Simulation summary

rev-vdW-DF2 predicts that AlMe adsorbed on bare Cu(111) (1.14 intact molecules per nm²) has a shortest bond from adsorbate Al to surface Cu of 2.42 Å.